DFT results

r2SCAN+rVV10 run on one H atom on free-standing monolayer h-BN with a six-atom hole (one ring) whose 6 rim atoms each carry one H, permeation TS (remark: a lower path may be missing; changing places with one of the sheet's atoms may be far easier; changing places with one of the sheet's atoms is probably far easier) finished: net spin magnetisation = 1 Bohr magnetons